ωB97M-V//ωB97X-D3(BJ) run on gaseous V(NtBu)F2, name: (tert-butylimido)difluorovanadium (remark: not checked against measurements) finished: adiabatic ionization potential = 8.78 eV
ωB97M-V//ωB97X-D3(BJ) run on gaseous Pt(dmap), name: (1-dimethylamino-2-propoxo)platinum (remark: not checked against measurements) finished: adiabatic ionization potential = 6.35 eV
ωB97M-V//ωB97X-D3(BJ) run on gaseous GaCl(iPr-amd), name: chloro(N,N'-diisopropylacetamidinato)gallium (remark: not checked against measurements) finished: adiabatic ionization potential = 5.86 eV
ωB97M-V//ωB97X-D3(BJ) run on gaseous GaCl2(NiPr2), name: dichloro(diisopropylamido)gallium (remark: not checked against measurements; the ion is at best metastable) finished: adiabatic ionization potential = 7.87 eV
ωB97M-V//ωB97X-D3(BJ) run on gaseous SbMe(OiPr), name: isopropoxo(methyl)antimony (remark: not checked against measurements) finished: adiabatic ionization potential = 7.04 eV
CCSD(T)//ωB97X-D3(BJ) run on gaseous PCl2(NEt2), name: dichloro(diethylamino)phosphine (remark: not checked against measurements; the ion is at best metastable) finished: adiabatic ionization potential = 8.45 eV
ωB97M-V//ωB97X-D3(BJ) run on gaseous Ge(iPr-amd), name: (N,N'-diisopropylacetamidinato)germanium (remark: not checked against measurements) finished: adiabatic ionization potential = 5.46 eV
B2GP-PLYP-D3(BJ)//ωB97X-D3(BJ) run on gaseous Cr(CO)4(SMe2), name: tetracarbonyl(dimethyl sulfide)chromium (remark: not checked against measurements; the double hybrid and the other functionals disagree; a ground state's spin is unsure) finished: adiabatic ionization potential = 8.06 eV
CCSD(T)//ωB97X-D3(BJ) run on gaseous GaCl2(NEtMe), name: dichloro(ethylmethylamido)gallium (remark: not checked against measurements) finished: adiabatic ionization potential = 8.38 eV, EA (adiabatic) = 1.12 eV, anion vertical electron detachment energy (VEDE) = 2.25 eV
CCSD(T)//ωB97X-D3(BJ) run on gaseous FeCp(NH2), name: amido(cyclopentadienyl)iron (remark: not checked against measurements; spin-contaminated; a structure keeps a stray imaginary mode) finished: adiabatic ionization potential = 7.37 eV
CCSD(T)//ωB97X-D3(BJ) run on gaseous TeMe(NEt2), name: (diethylamido)(methyl)tellurium (remark: not checked against measurements; the ion is at best metastable) finished: adiabatic ionization potential = 7.02 eV
CCSD(T)//ωB97X-D3(BJ) run on gaseous OsCp2, name: bis(cyclopentadienyl)osmium (remark: not checked against measurements) finished: adiabatic ionization potential = 7.07 eV
B2GP-PLYP-D3(BJ)//ωB97X-D3(BJ) run on gaseous WCl4(OiPr)2, name: tetrachlorodiisopropoxotungsten (remark: not checked against measurements; the ion is at best metastable) finished: adiabatic ionization potential = 9.11 eV
CCSD(T)//ωB97X-D3(BJ) run on gaseous NiCl2(OMe2), name: dichloro(dimethyl ether)nickel (remark: not checked against measurements; a ground state's spin is unsure) finished: adiabatic ionization potential = 9.84 eV
ωB97M-V//ωB97X-D3(BJ) run on gaseous Mn(CO)2(N2), name: dicarbonyl(dinitrogen)manganese (remark: not checked against measurements) finished: adiabatic ionization potential = 5.99 eV
ωB97M-V//ωB97X-D3(BJ) run on gaseous CrO2(NEtMe), name: (ethylmethylamido)dioxochromium (remark: not checked against measurements; a ground state's spin is unsure; spin-contaminated) finished: adiabatic ionization energy (AIE) including structural rearrangement of the cation = 8.60 eV
ωB97M-V//ωB97X-D3(BJ) run on gaseous NiCl2(tmeda), name: dichloro(tetramethylethylenediamine)nickel (remark: not checked against measurements; a ground state's spin is unsure) finished: adiabatic ionization potential = 8.44 eV
ωB97M-V//ωB97X-D3(BJ) run on gaseous Mo(CO)5(thf), name: pentacarbonyl(tetrahydrofuran)molybdenum (remark: not checked against measurements; far from the other functionals) finished: adiabatic ionization potential = 6.86 eV
ωB97M-V//ωB97X-D3(BJ) run on gaseous MnCp(CO)(SMe2), name: carbonyl(cyclopentadienyl)(dimethyl sulfide)manganese (remark: not checked against measurements; a ground state's spin is unsure) finished: adiabatic ionization potential = 5.46 eV